Simulation summary

Q: What does G0W0 from r2SCAN give for La2O4 (C2/m) (start: r²SCAN)?
A: The minimum direct band gap Eg (G0W0 on r2SCAN) is 6.05 eV and the energy of the minimum direct gap above Eg in r²SCAN-based G₀W₀ is 0.14 eV.

Q: What does DFT-r2SCAN give for the Ni27ScSi26 (110) surface (Pm-3m) (nonmagnetic calculation) (remark: perhaps lowered by a distortion)?
A: The surface formation energy is 0.59 J/m2.